Simulation summary

Within rev-vdW-DF2, C6H6 on Cu(111) is found to have a C-C bond length within the adsorbate of 1.40 Å.

Re single atom on defective free-standing 1H-MoS2 monolayer with a seven-atom vacancy (1 Mo + its 6 S neighbours) was studied in RPBE on r2SCAN+rVV10 geometries (remark: the same calculation in r2SCAN+rVV10 missed its lab check; includes a lasting relaxation of the sheet; the empty opening is metastable; a second code binds it more weakly), where its energy relative to the free atom (at the transition state for passing through) equals -6.90 eV.